Relaxed structures from a DFT study of Ca on Al's site next to Ca on Al's site in AlN (P63mc)

They can include metastable forms and reference structures, such as a clean host or a free molecule. Learned potentials proposed many of the starting structures, and made any amorphous part.

A periodic cell (Al148Ca2N150, charge +1, net moment 3 μB), relaxed in r2SCAN:
300
Lattice="15.5355 0 0 -7.7677 13.4541 0 0 0 14.9367" pbc="T T T"
Al 0.002 1.794 -0.001
Al 3.108 1.793 0
Al 9.321 1.798 0.003
Al 12.43 1.797 -0.001
Al 7.767 4.484 -0.001
Al 10.872 4.483 0
Al 1.561 9.865 0.045
Al 4.666 9.868 -0.001
Al -6.212 12.56 0
Al -3.113 12.563 0.003
Al 6.225 12.564 -0.001
N 0.006 1.793 1.897
N 3.108 1.792 1.899
N 6.208 1.797 1.893
N 9.322 1.796 1.903
N 12.435 1.798 1.895
N -1.556 4.471 1.893
N 1.555 4.471 1.896
N 4.662 4.469 1.886
N 7.769 4.483 1.898
N 10.874 4.483 1.9
N -0.015 7.132 1.861
N -3.112 7.171 1.899
N 3.112 7.157 1.899
N 6.223 7.168 1.889
N 9.322 7.175 1.898
N -4.669 9.872 1.892
N -1.594 9.879 1.87
N 4.681 9.874 1.904
N 7.785 9.875 1.886
N -6.209 12.561 1.9
N -3.111 12.56 1.904
N -0.024 12.575 1.881
N 3.128 12.582 1.872
N 6.231 12.567 1.894
N 1.547 9.857 2.029
Al -0.079 8.919 2.361
Al 1.557 0.899 2.486
Al 4.661 0.901 2.487
Al 7.76 0.914 2.487
Al 10.883 0.914 2.492
Al 13.988 0.905 2.483
Al 0 3.582 2.483
Al 3.111 3.583 2.486
Al 6.216 3.585 2.484
Al 9.32 3.589 2.49
Al 12.426 3.585 2.485
Al -1.57 6.255 2.475
Al 1.548 6.263 2.463
Al 4.679 6.255 2.47
Al 7.772 6.273 2.488
Al 10.869 6.273 2.488
Al 3.175 8.929 2.52
Al -3.133 8.965 2.471
Al 6.249 8.961 2.456
Al 9.324 8.967 2.479
Al -4.662 11.662 2.486
Al -1.558 11.667 2.478
Al 1.557 11.748 2.457
Al 4.67 11.684 2.456
Al 7.777 11.664 2.482
N -0.386 8.74 4.255
N 6.308 8.955 4.347
N 1.562 11.966 4.305
N 1.558 0.898 4.387
N 4.661 0.898 4.39
N 13.992 0.912 4.384
N 7.744 0.956 4.383
N 10.903 0.955 4.392
N -0.002 3.583 4.385
N 3.11 3.583 4.389
N 6.222 3.584 4.381
N 9.322 3.596 4.389
N 12.425 3.592 4.387
N -1.597 6.229 4.381
N 4.714 6.215 4.356
N 1.533 6.268 4.362
N 7.778 6.272 4.389
N 10.865 6.272 4.388
N 3.342 8.844 4.421
N -3.169 8.953 4.374
N 9.333 8.963 4.379
N -4.656 11.662 4.391
N -1.541 11.654 4.393
N 4.674 11.7 4.354
N 7.779 11.666 4.387
Ca 1.419 9.859 4.754
Al 4.788 9.894 4.849
Al 3.159 7.063 4.941
Al 0.01 1.794 4.976
Al 3.108 1.792 4.98
Al 6.202 1.814 4.983
Al 9.322 1.808 4.973
Al 12.447 1.813 4.982
Al -1.562 4.449 4.985
Al 1.555 4.465 4.979
Al 4.677 4.456 4.981
Al 7.767 4.482 4.975
Al 10.871 4.482 4.977
Al -0.044 7.05 5.002
Al -3.129 7.16 4.979
Al 6.224 7.168 4.957
Al 9.32 7.172 4.975
Al -4.69 9.875 4.981
Al -1.69 9.884 4.999
Al 7.807 9.873 4.966
Al -6.206 12.566 4.978
Al -3.109 12.568 4.981
Al -0.015 12.641 4.975
Al 3.134 12.624 4.969
Al 6.234 12.578 4.962
N 5.024 10.083 6.75
N 3.101 6.888 6.794
N 0.006 1.79 6.877
N 3.108 1.785 6.878
N 6.208 1.795 6.883
N 9.322 1.798 6.881
N 12.435 1.801 6.886
N 1.528 4.435 6.877
N 4.684 4.432 6.88
N -1.558 4.476 6.884
N 7.768 4.483 6.879
N 10.874 4.484 6.879
N -3.112 7.172 6.882
N -0.008 7.166 6.891
N 6.204 7.181 6.873
N 9.32 7.175 6.88
N -4.664 9.871 6.879
N -1.612 9.87 6.88
N 7.824 9.88 6.871
N -6.203 12.563 6.878
N -3.107 12.558 6.88
N -0.034 12.607 6.878
N 3.112 12.563 6.89
N 6.253 12.601 6.869
N 1.225 10.048 7.017
Ca 3.168 9.003 7.281
Al 1.559 0.899 7.471
Al 4.659 0.899 7.473
Al 7.756 0.934 7.483
Al 10.878 0.923 7.478
Al 13.994 0.929 7.481
Al -0.011 3.57 7.48
Al 3.107 3.576 7.467
Al 6.226 3.575 7.481
Al 9.322 3.593 7.47
Al 12.421 3.591 7.478
Al 1.54 6.214 7.485
Al 4.674 6.212 7.475
Al -1.572 6.259 7.487
Al 7.768 6.271 7.467
Al 10.867 6.271 7.472
Al 6.331 8.948 7.497
Al -3.145 8.957 7.489
Al 9.346 8.96 7.481
Al -4.658 11.665 7.473
Al -1.56 11.671 7.484
Al 7.788 11.673 7.472
Al 1.512 11.794 7.545
Al 4.705 11.777 7.506
Al -0.136 8.93 7.562
N 1.553 0.897 9.37
N 4.661 0.897 9.371
N 7.765 0.904 9.379
N 10.876 0.901 9.376
N 13.983 0.9 9.375
N -0.005 3.584 9.376
N 3.105 3.586 9.369
N 6.216 3.588 9.377
N 9.32 3.591 9.369
N 12.424 3.589 9.373
N -1.559 6.275 9.38
N 1.545 6.274 9.384
N 4.657 6.277 9.374
N 7.762 6.282 9.366
N 10.87 6.278 9.369
N -3.115 8.968 9.381
N -0.029 8.953 9.43
N 6.212 8.973 9.375
N 9.319 8.969 9.374
N -4.661 11.659 9.37
N -1.551 11.657 9.383
N 1.552 11.691 9.422
N 4.663 11.669 9.384
N 7.768 11.662 9.369
N 3.098 8.984 9.541
Al 0.003 1.793 9.968
Al 3.107 1.794 9.96
Al 6.209 1.798 9.968
Al 9.32 1.801 9.966
Al 12.429 1.799 9.966
Al -1.557 4.478 9.968
Al 1.553 4.477 9.967
Al 4.658 4.482 9.965
Al 7.766 4.487 9.962
Al 10.871 4.485 9.963
Al -3.115 7.171 9.969
Al -0.004 7.158 9.997
Al 3.102 7.18 9.989
Al 6.207 7.172 9.968
Al 9.317 7.173 9.962
Al -4.668 9.87 9.969
Al -1.573 9.87 9.999
Al 1.542 9.874 10.004
Al 4.657 9.871 10.009
Al 7.77 9.872 9.972
Al -6.212 12.56 9.962
Al -3.111 12.561 9.964
Al -0.012 12.573 9.994
Al 3.112 12.57 9.997
Al 6.224 12.564 9.975
N 0.001 1.792 11.862
N 3.106 1.793 11.857
N 6.211 1.795 11.862
N 9.32 1.797 11.861
N 12.429 1.795 11.861
N -1.556 4.481 11.861
N 1.551 4.479 11.862
N 4.66 4.483 11.861
N 7.768 4.486 11.858
N 10.872 4.485 11.859
N -3.113 7.173 11.862
N -0.003 7.173 11.892
N 3.105 7.162 11.892
N 6.212 7.178 11.864
N 9.319 7.175 11.857
N -4.665 9.868 11.862
N -1.563 9.867 11.89
N 1.53 9.879 11.905
N 4.675 9.878 11.901
N 7.768 9.868 11.864
N -6.214 12.558 11.858
N -3.111 12.559 11.859
N -0.005 12.564 11.885
N 3.108 12.559 11.889
N 6.218 12.562 11.866
Al 1.555 0.897 12.45
Al 3.107 3.584 12.448
Al 6.214 3.589 12.447
Al 7.767 6.277 12.449
Al 3.1 8.972 12.443
Al 9.32 8.967 12.449
Al 4.658 0.899 12.45
Al 7.766 0.908 12.456
Al 10.874 0.907 12.455
Al 13.983 0.902 12.452
Al -0.001 3.585 12.45
Al 9.319 3.59 12.451
Al 12.425 3.588 12.45
Al -1.564 6.271 12.452
Al 1.556 6.267 12.461
Al 4.661 6.273 12.458
Al 10.869 6.276 12.451
Al -3.12 8.964 12.454
Al -0.005 8.971 12.48
Al 6.22 8.968 12.464
Al -4.663 11.663 12.45
Al -1.563 11.668 12.457
Al 1.548 11.664 12.48
Al 4.669 11.667 12.47
Al 7.771 11.663 12.452
N 1.555 0.897 14.347
N 4.659 0.897 14.347
N 7.768 0.905 14.348
N 10.874 0.907 14.346
N 13.983 0.901 14.348
N -0.001 3.586 14.347
N 3.107 3.583 14.344
N 6.216 3.588 14.343
N 9.32 3.589 14.348
N 12.424 3.587 14.346
N -1.567 6.269 14.344
N 7.77 6.276 14.344
N 10.87 6.276 14.348
N -3.119 8.963 14.346
N 9.321 8.966 14.344
N -4.661 11.662 14.348
N -1.562 11.668 14.347
N 7.773 11.663 14.346
N 1.556 6.268 14.354
N 4.665 6.275 14.353
N -0.001 8.97 14.395
N 3.102 8.973 14.37
N 6.22 8.967 14.359
N 1.552 11.657 14.387
N 4.669 11.665 14.361
Al 6.211 1.798 14.934
Al -1.557 4.476 14.932
Al 1.555 4.473 14.935
Al 4.662 4.477 14.93
Al -0.007 7.149 14.91
Al -3.115 7.17 14.934
Al 3.11 7.17 14.934
Al 6.22 7.169 14.932
Al 9.319 7.173 14.935
Al -4.668 9.869 14.931
Al -1.578 9.876 14.914
Al 7.775 9.87 14.93
Al -0.013 12.569 14.93
Al 3.117 12.572 14.926

A periodic cell (Al148Ca2N150, net moment 2 μB), relaxed in r2SCAN:
300
Lattice="15.5355 0 0 -7.7677 13.4541 0 0 0 14.9367" pbc="T T T"
Al 0.001 1.792 -0.001
Al 3.107 1.794 0.001
Al 9.322 1.797 0.003
Al 12.43 1.795 -0.001
Al 1.556 4.474 -0.001
Al 7.767 4.485 -0.001
Al 10.873 4.483 0.001
Al 1.564 9.865 0.038
Al -6.215 12.559 0.001
Al -3.114 12.563 0.004
Al 6.222 12.561 -0.001
N 0.004 1.792 1.897
N 3.107 1.792 1.9
N 6.208 1.798 1.893
N 9.323 1.795 1.902
N 12.435 1.797 1.894
N -1.556 4.472 1.894
N 1.555 4.471 1.895
N 4.662 4.469 1.885
N 7.769 4.483 1.897
N 10.875 4.483 1.9
N -0.014 7.132 1.861
N -3.111 7.171 1.899
N 3.113 7.153 1.884
N 6.223 7.171 1.886
N 9.322 7.175 1.897
N -4.671 9.871 1.892
N -1.596 9.88 1.868
N 4.684 9.874 1.881
N 7.781 9.874 1.884
N -6.212 12.56 1.9
N -3.113 12.561 1.904
N -0.027 12.577 1.877
N 3.132 12.581 1.867
N 6.228 12.564 1.893
N 1.547 9.859 2.017
Al -0.078 8.921 2.359
Al 1.555 0.897 2.488
Al 4.66 0.902 2.489
Al 7.76 0.914 2.489
Al 10.885 0.909 2.494
Al 13.987 0.899 2.487
Al 0.001 3.581 2.486
Al 3.112 3.584 2.488
Al 6.215 3.587 2.487
Al 9.32 3.589 2.492
Al 12.427 3.583 2.487
Al -1.568 6.256 2.478
Al 1.552 6.266 2.464
Al 4.678 6.259 2.472
Al 7.769 6.276 2.49
Al 10.868 6.274 2.489
Al 3.187 8.927 2.508
Al -3.135 8.966 2.473
Al 6.239 8.966 2.471
Al 9.318 8.969 2.484
Al -4.665 11.662 2.488
Al -1.559 11.667 2.479
Al 1.56 11.75 2.451
Al 4.67 11.671 2.47
Al 7.772 11.661 2.489
N -0.384 8.746 4.252
N 1.561 11.971 4.294
N 1.557 0.898 4.388
N 4.66 0.899 4.391
N 13.992 0.908 4.385
N 7.743 0.956 4.384
N 10.904 0.954 4.392
N -0.001 3.583 4.386
N 3.11 3.584 4.39
N 6.222 3.585 4.383
N 9.323 3.595 4.39
N 12.426 3.591 4.387
N -1.595 6.23 4.383
N 4.716 6.215 4.353
N 1.535 6.269 4.36
N 7.78 6.271 4.387
N 10.867 6.272 4.389
N 3.353 8.837 4.382
N -3.171 8.954 4.375
N 6.301 8.955 4.352
N 9.33 8.963 4.381
N -4.657 11.662 4.392
N -1.544 11.656 4.392
N 4.67 11.689 4.359
N 7.777 11.664 4.391
Ca 1.443 9.852 4.718
Al 4.78 9.883 4.947
Al 0.007 1.792 4.981
Al 3.106 1.793 4.982
Al 6.202 1.815 4.985
Al 9.325 1.805 4.975
Al 12.448 1.809 4.985
Al -1.56 4.449 4.986
Al 1.556 4.47 4.981
Al 4.677 4.462 4.986
Al 7.768 4.484 4.978
Al 10.872 4.482 4.979
Al -0.039 7.057 5
Al 3.166 7.075 4.953
Al -3.128 7.162 4.98
Al 6.223 7.173 4.965
Al 9.318 7.173 4.978
Al -4.694 9.874 4.985
Al -1.685 9.884 4.999
Al 7.795 9.869 4.986
Al -6.212 12.564 4.982
Al -3.111 12.568 4.983
Al -0.012 12.637 4.974
Al 3.137 12.615 4.973
Al 6.225 12.568 4.979
N 3.106 6.901 6.792
N 4.912 10.011 6.788
N 0.006 1.795 6.879
N 3.108 1.787 6.88
N 6.208 1.798 6.884
N 9.325 1.798 6.883
N 12.437 1.803 6.887
N 1.527 4.435 6.878
N 4.686 4.435 6.883
N -1.557 4.477 6.885
N 7.773 4.483 6.881
N 10.877 4.484 6.88
N -3.109 7.171 6.884
N -0.005 7.169 6.891
N 6.215 7.177 6.874
N 9.326 7.173 6.881
N -4.664 9.87 6.882
N -1.627 9.873 6.882
N 7.83 9.872 6.882
N -6.205 12.563 6.88
N -3.11 12.56 6.882
N -0.04 12.614 6.878
N 3.114 12.562 6.89
N 6.251 12.611 6.878
N 1.146 10.089 6.962
Ca 3.042 9.024 7.332
Al 1.555 0.898 7.471
Al 4.658 0.901 7.473
Al 7.757 0.938 7.483
Al 10.886 0.911 7.476
Al 13.995 0.917 7.478
Al -0.008 3.569 7.479
Al 3.11 3.581 7.466
Al 6.226 3.581 7.48
Al 9.324 3.592 7.47
Al 12.424 3.589 7.478
Al 1.558 6.216 7.477
Al 4.67 6.232 7.464
Al -1.567 6.259 7.486
Al 7.764 6.28 7.466
Al 10.868 6.271 7.473
Al -3.153 8.957 7.491
Al 6.265 8.988 7.463
Al 9.334 8.963 7.481
Al -4.663 11.664 7.473
Al -1.562 11.673 7.484
Al 4.718 11.698 7.468
Al 7.776 11.665 7.464
Al 1.514 11.803 7.538
Al -0.151 8.932 7.558
N 1.554 0.898 9.371
N 4.661 0.897 9.372
N 7.765 0.905 9.38
N 10.877 0.902 9.376
N 13.984 0.904 9.377
N -0.004 3.584 9.377
N 3.106 3.587 9.369
N 6.218 3.588 9.378
N 9.322 3.59 9.37
N 12.426 3.59 9.374
N -1.557 6.275 9.381
N 1.546 6.273 9.382
N 4.658 6.277 9.373
N 7.767 6.279 9.367
N 10.873 6.277 9.371
N -3.116 8.967 9.384
N -0.033 8.954 9.428
N 6.216 8.973 9.373
N 9.324 8.966 9.378
N -4.66 11.66 9.372
N -1.552 11.658 9.384
N 1.551 11.69 9.418
N 4.665 11.669 9.378
N 7.77 11.662 9.368
N 3.088 8.981 9.586
Al 0.003 1.793 9.966
Al 3.106 1.795 9.959
Al 6.21 1.799 9.967
Al 9.323 1.799 9.964
Al 12.431 1.796 9.964
Al -1.555 4.478 9.967
Al 1.554 4.479 9.964
Al 4.66 4.487 9.959
Al 7.768 4.488 9.96
Al 10.872 4.484 9.963
Al -3.114 7.17 9.969
Al 0 7.159 9.994
Al 3.105 7.179 9.992
Al 6.208 7.18 9.954
Al 9.317 7.173 9.961
Al -4.67 9.869 9.969
Al -1.574 9.87 9.999
Al 1.536 9.877 10.017
Al 4.659 9.869 9.991
Al 7.766 9.868 9.959
Al -6.215 12.559 9.958
Al -3.112 12.561 9.963
Al -0.009 12.572 9.991
Al 3.12 12.564 9.984
Al 6.219 12.561 9.961
N 0.002 1.793 11.862
N 3.107 1.792 11.857
N 6.211 1.795 11.862
N 9.321 1.797 11.86
N 12.429 1.796 11.86
N -1.556 4.481 11.862
N 1.551 4.477 11.861
N 4.661 4.48 11.859
N 7.769 4.485 11.858
N 10.874 4.484 11.86
N -3.112 7.173 11.863
N -0.003 7.173 11.891
N 3.105 7.153 11.897
N 6.214 7.176 11.858
N 9.321 7.174 11.858
N -4.664 9.869 11.863
N -1.565 9.867 11.891
N 1.521 9.884 11.914
N 4.679 9.879 11.896
N 7.772 9.869 11.858
N -6.213 12.559 11.857
N -3.111 12.56 11.859
N -0.006 12.565 11.884
N 3.107 12.559 11.882
N 6.22 12.563 11.859
Al 1.555 0.897 12.449
Al 4.658 0.899 12.449
Al 13.984 0.899 12.448
Al 0 3.584 12.449
Al 3.108 3.585 12.446
Al 6.215 3.59 12.446
Al 12.425 3.587 12.45
Al 7.766 6.279 12.445
Al 3.103 8.973 12.423
Al 9.318 8.968 12.446
Al -4.664 11.663 12.45
Al 7.769 11.662 12.445
Al 7.766 0.909 12.454
Al 10.875 0.904 12.45
Al 9.32 3.59 12.45
Al -1.563 6.271 12.451
Al 1.556 6.265 12.46
Al 4.665 6.273 12.453
Al 10.869 6.276 12.451
Al -3.122 8.965 12.454
Al -0.008 8.971 12.482
Al 6.221 8.969 12.453
Al -1.563 11.669 12.456
Al 1.549 11.667 12.479
Al 4.671 11.666 12.459
N 1.555 0.897 14.347
N 4.659 0.898 14.348
N 7.768 0.906 14.347
N 10.874 0.908 14.343
N 13.983 0.9 14.346
N -0.002 3.585 14.347
N 3.108 3.583 14.343
N 6.217 3.588 14.342
N 9.321 3.588 14.348
N 12.425 3.587 14.346
N -1.567 6.269 14.344
N 4.668 6.273 14.349
N 7.771 6.275 14.342
N 10.871 6.275 14.348
N -3.121 8.963 14.347
N 6.223 8.966 14.348
N 9.321 8.966 14.342
N -4.662 11.662 14.348
N -1.563 11.668 14.346
N 4.669 11.668 14.35
N 7.772 11.663 14.342
N 1.553 6.266 14.351
N -0.004 8.969 14.395
N 3.101 8.973 14.356
N 1.552 11.66 14.386
Al 6.212 1.798 14.935
Al -1.557 4.475 14.933
Al 4.662 4.479 14.93
Al -0.006 7.148 14.911
Al -3.115 7.17 14.935
Al 3.111 7.17 14.923
Al 6.22 7.173 14.931
Al 9.318 7.174 14.934
Al -4.671 9.868 14.932
Al -1.579 9.877 14.915
Al 4.668 9.868 14.922
Al 7.771 9.869 14.929
Al -0.012 12.569 14.929
Al 3.121 12.571 14.924

A periodic cell (Al148Ca2N150, charge -1, net moment 1 μB), relaxed in r2SCAN:
300
Lattice="15.5355 0 0 -7.7677 13.4541 0 0 0 14.9367" pbc="T T T"
Al 0 1.794 0
Al 3.106 1.793 0.002
Al 6.211 1.796 -0.001
Al 9.321 1.796 0.005
Al 12.429 1.796 0.001
Al -1.556 4.482 0.001
Al 1.553 4.477 0.001
Al 7.767 4.485 0
Al 10.874 4.485 0.003
Al -3.11 7.174 0.005
Al 9.32 7.175 0
Al -4.665 9.867 -0.001
Al 1.559 9.862 0.049
Al -6.215 12.557 0.002
Al -3.112 12.559 0.006
Al 6.22 12.56 0.001
N 0.002 1.792 1.896
N 3.105 1.791 1.9
N 6.207 1.797 1.892
N 9.322 1.796 1.903
N 12.434 1.799 1.895
N -1.556 4.476 1.895
N 1.554 4.47 1.894
N 4.662 4.467 1.884
N 7.768 4.483 1.897
N 10.875 4.484 1.901
N -0.011 7.143 1.866
N 3.114 7.148 1.877
N -3.109 7.173 1.903
N 6.224 7.169 1.885
N 9.323 7.175 1.897
N -4.667 9.87 1.892
N -1.586 9.88 1.873
N 4.687 9.874 1.877
N 7.783 9.874 1.884
N -6.213 12.559 1.9
N -3.115 12.561 1.903
N -0.029 12.577 1.873
N 3.13 12.582 1.866
N 6.227 12.564 1.894
N 1.56 9.862 1.995
Al 1.553 0.897 2.489
Al 4.659 0.899 2.491
Al 7.76 0.907 2.492
Al 10.882 0.906 2.496
Al 13.984 0.899 2.489
Al -0.002 3.584 2.489
Al 3.108 3.585 2.49
Al 6.214 3.586 2.488
Al 9.321 3.589 2.494
Al 12.429 3.587 2.492
Al -1.559 6.267 2.496
Al 1.547 6.271 2.469
Al 4.676 6.259 2.472
Al 7.77 6.276 2.492
Al 10.873 6.278 2.494
Al -0.066 8.93 2.466
Al 3.178 8.928 2.506
Al -3.121 8.97 2.492
Al 6.238 8.965 2.472
Al 9.322 8.97 2.488
Al -4.663 11.66 2.491
Al -1.556 11.661 2.486
Al 1.554 11.736 2.466
Al 4.663 11.669 2.469
Al 7.77 11.66 2.49
N -0.283 8.809 4.29
N 1.551 11.984 4.29
N 1.553 0.897 4.389
N 4.655 0.898 4.393
N 13.989 0.905 4.386
N 7.737 0.963 4.385
N 10.905 0.961 4.393
N -0.004 3.577 4.386
N 3.106 3.581 4.392
N 6.221 3.583 4.383
N 9.322 3.596 4.391
N 12.426 3.589 4.389
N -1.594 6.219 4.393
N 4.723 6.201 4.351
N 1.531 6.262 4.359
N 7.781 6.27 4.389
N 10.867 6.273 4.391
N 3.39 8.805 4.362
N -3.181 8.962 4.385
N 6.311 8.953 4.351
N 9.328 8.965 4.383
N -4.665 11.664 4.393
N -1.554 11.66 4.393
N 4.663 11.687 4.359
N 7.773 11.664 4.392
Ca 1.536 9.876 4.827
Al 3.163 7.063 4.939
Al 4.785 9.873 4.939
Al 0.003 1.791 4.981
Al 3.102 1.791 4.982
Al 6.198 1.812 4.984
Al 9.321 1.804 4.972
Al 12.446 1.812 4.984
Al -1.561 4.459 4.984
Al 1.547 4.477 4.979
Al 4.675 4.456 4.985
Al 7.767 4.483 4.977
Al 10.875 4.484 4.977
Al -0.049 7.131 4.963
Al -3.116 7.17 4.972
Al 6.22 7.171 4.961
Al 9.321 7.176 4.977
Al -1.626 9.841 4.961
Al -4.685 9.87 4.984
Al 7.799 9.868 4.985
Al -6.215 12.562 4.982
Al -3.109 12.558 4.981
Al -0.015 12.632 4.961
Al 3.121 12.621 4.963
Al 6.217 12.566 4.979
N 3.106 6.88 6.781
N 4.915 10.014 6.781
N 0.003 1.792 6.881
N 3.105 1.785 6.881
N 6.205 1.798 6.885
N 9.323 1.8 6.883
N 12.436 1.804 6.888
N 1.523 4.427 6.878
N 4.686 4.427 6.884
N -1.559 4.472 6.888
N 7.77 4.483 6.882
N 10.875 4.484 6.881
N -3.112 7.17 6.883
N -0.008 7.166 6.889
N 6.212 7.176 6.873
N 9.324 7.173 6.882
N -4.67 9.872 6.885
N -1.628 9.87 6.875
N 7.83 9.872 6.884
N -6.208 12.563 6.881
N -3.113 12.56 6.883
N -0.041 12.618 6.875
N 3.111 12.568 6.889
N 6.248 12.611 6.878
N 1.178 10.083 7.055
Ca 3.074 8.988 7.352
Al 1.552 0.897 7.47
Al 4.656 0.897 7.47
Al 7.754 0.936 7.476
Al 10.885 0.913 7.473
Al 13.992 0.917 7.477
Al -0.012 3.568 7.477
Al 3.105 3.58 7.463
Al 6.225 3.578 7.479
Al 9.323 3.593 7.468
Al 12.423 3.59 7.477
Al 1.546 6.215 7.461
Al 4.668 6.223 7.458
Al -1.563 6.261 7.473
Al 7.763 6.281 7.463
Al 10.87 6.273 7.468
Al -0.157 8.928 7.546
Al -3.148 8.961 7.476
Al 6.265 8.99 7.458
Al 9.335 8.964 7.479
Al -4.664 11.663 7.47
Al -1.56 11.663 7.468
Al 4.712 11.697 7.461
Al 7.773 11.665 7.463
Al 1.51 11.816 7.546
N 1.552 0.897 9.371
N 4.66 0.898 9.371
N 7.763 0.907 9.378
N 10.876 0.905 9.376
N 13.982 0.904 9.378
N -0.006 3.583 9.378
N 3.105 3.585 9.368
N 6.217 3.588 9.378
N 9.32 3.591 9.37
N 12.423 3.59 9.375
N -1.56 6.273 9.376
N 1.547 6.271 9.376
N 4.657 6.276 9.371
N 7.765 6.28 9.367
N 10.871 6.277 9.37
N -3.119 8.967 9.378
N -0.035 8.951 9.427
N 6.214 8.973 9.371
N 9.322 8.966 9.378
N -4.662 11.66 9.371
N -1.553 11.659 9.377
N 1.551 11.699 9.427
N 4.663 11.669 9.376
N 7.768 11.662 9.368
N 3.089 8.979 9.598
Al 0.001 1.793 9.966
Al 3.105 1.794 9.957
Al 6.208 1.799 9.965
Al 9.321 1.8 9.962
Al 12.43 1.798 9.963
Al -1.557 4.481 9.963
Al 1.552 4.48 9.959
Al 4.658 4.486 9.957
Al 7.767 4.489 9.959
Al 10.871 4.486 9.962
Al -3.113 7.172 9.962
Al -0.002 7.158 9.985
Al 3.101 7.174 9.994
Al 6.206 7.18 9.952
Al 9.317 7.173 9.959
Al -4.669 9.868 9.965
Al -1.575 9.869 9.989
Al 1.531 9.878 10.009
Al 4.658 9.871 9.994
Al 7.765 9.867 9.957
Al -6.216 12.558 9.957
Al -3.111 12.559 9.958
Al -0.014 12.574 9.989
Al 3.121 12.567 9.985
Al 6.217 12.56 9.959
N 0.001 1.793 11.862
N 3.105 1.792 11.857
N 6.21 1.795 11.861
N 9.32 1.798 11.859
N 12.428 1.797 11.86
N -1.557 4.482 11.86
N 1.55 4.477 11.858
N 4.66 4.48 11.857
N 7.768 4.485 11.858
N 10.873 4.485 11.86
N -3.112 7.174 11.859
N -0.004 7.171 11.882
N 3.104 7.15 11.896
N 6.213 7.175 11.856
N 9.32 7.174 11.858
N -4.664 9.869 11.861
N -1.567 9.868 11.881
N 1.52 9.885 11.905
N 4.68 9.881 11.896
N 7.771 9.868 11.857
N -6.214 12.559 11.857
N -3.112 12.56 11.856
N -0.009 12.567 11.881
N 3.108 12.561 11.882
N 6.219 12.564 11.858
Al 1.553 0.896 12.449
Al 4.657 0.898 12.449
Al 13.982 0.899 12.449
Al -0.002 3.586 12.449
Al 3.106 3.586 12.445
Al 6.213 3.589 12.445
Al 7.765 6.279 12.445
Al 3.099 8.973 12.419
Al 9.319 8.968 12.445
Al -4.663 11.662 12.449
Al 7.768 11.662 12.445
Al 7.765 0.907 12.454
Al 10.874 0.905 12.452
Al 9.32 3.59 12.451
Al 12.426 3.589 12.45
Al -1.561 6.274 12.452
Al 1.552 6.266 12.46
Al 4.663 6.273 12.453
Al 10.871 6.278 12.451
Al -3.118 8.966 12.454
Al -0.009 8.971 12.477
Al 6.22 8.969 12.453
Al -1.563 11.665 12.456
Al 1.547 11.666 12.477
Al 4.67 11.667 12.46
N 1.553 0.896 14.347
N 4.658 0.897 14.346
N 7.767 0.907 14.345
N 10.874 0.909 14.343
N 13.982 0.9 14.345
N -0.003 3.585 14.345
N 3.106 3.583 14.341
N 6.216 3.587 14.341
N 9.321 3.589 14.348
N 12.426 3.589 14.346
N -1.565 6.273 14.343
N 1.55 6.267 14.349
N 4.669 6.272 14.346
N 7.772 6.276 14.342
N 10.873 6.277 14.348
N -3.116 8.964 14.345
N 3.101 8.972 14.349
N 6.224 8.965 14.346
N 9.322 8.967 14.341
N -4.662 11.661 14.346
N -1.564 11.666 14.343
N 4.668 11.668 14.349
N 7.771 11.663 14.341
N -0.002 8.971 14.377
N 1.551 11.661 14.377
Al 4.66 4.479 14.931
Al -0.006 7.162 14.927
Al 3.108 7.171 14.922
Al 6.219 7.172 14.932
Al -1.568 9.872 14.931
Al 4.664 9.867 14.922
Al 7.772 9.869 14.931
Al -0.012 12.566 14.931
Al 3.116 12.568 14.927
